First-principles data

Formula, Space group, System, Functional, Remark, Result
Cd4Zn2S3Se3, P3m1, "neutral Cd vacancy (site 3 of 4), 36-atom cell, from the pure elements", PET-OMat-S (machine-learned potential), -, defect formation enthalpy ΔH_f 2.79 eV
MgGePAs, R3m, -, PET-OMat-S (machine-learned potential), -, lowest zone-centre optic mode frequency (negative when imaginary) 59.35 1/cm
Al3P2As(11-20) surface, P3m1, 7.8 Å film, GGA-PBEsol, -, average nearest-neighbour interatomic distance 2.356 Å; film thickness (nucleus to nucleus) 6.580 Å; separation of the closest pair of atoms 2.327 Å
In2GaSeS3, P3m1, "Sb substituting for In (6-fold site), 1 in 8", r2SCAN+D3(BJ), -, substitution energy E_sub 1.59 eV
Hf3ZrTi2N6, P-1, "neutral N vacancy (next to 3 Hf, 1 Ti and 2 Zr), 24-atom cell, from the pure elements", r²SCAN, doubtful, defect formation enthalpy ΔH_f 3.43 eV
Cd3Se2S(100) surface, Imm2, 6.5 Å film, GGA-PBE, -, VBM depth below vacuum 5.72 eV
Fe6PtPd, P4/mmm, "Cr_Fe (site 2 of 2), 1 in 24", MACE-MPA-0 (machine-learned potential), -, substitution energy E_sub 0.12 eV
Be3ZnO4(010) surface, Amm2, 17.0 Å film, HSE06@PBE, -, calculated min. direct gap 4.412 eV